A surface O atom (bonded to H and Si, and to Ga of the adsorbate; donating an H bond to O; 0.1 Å below the adsorbate-free surface's top heavy atom) beside the adsorbed product of the step O-GaCl2* + H → O-GaCl* + HCl (earlier: GaCl3 monomer binds at O-H and loses Cl as HCl) on α-cristobalite SiO2(101) slab with single (Q3) silanols at a coverage of 4.9 nm⁻² (coverage 0.61 per nm²) was studied in PBEsol ΔSCF on r2SCAN+rVV10 geometries (remark: its lab check passed, but had no case like this; the product may have lower forms), where its EB(O 1s) (adsorbate-free surface E_vac = 0, calibrated to one experimental line) equals 539.33 eV and its O 1s binding energy shift relative to the substrate peak equals 1.39 eV.
A surface O atom (bonded to 2 Hf; 3.5 Å below the adsorbate-free surface's top heavy atom) beside intact adsorbed AlMe2(OiPr) on fluorinated monoclinic HfO2(-111) with a surface F density of 18.3 × 10¹⁴ cm⁻² (coverage 0.76 per nm²) was studied in HSE06 ΔSCF on r2SCAN+rVV10 geometries (remark: its lab check passed, but had no case like this; the surface is metastable, as it has a lower form; a bond of the surface opens), where its EB(O 1s) (adsorbate-free surface E_vac = 0, calibrated to one experimental line) equals 536.91 eV and its O 1s binding energy shift relative to the substrate peak equals -1.04 eV.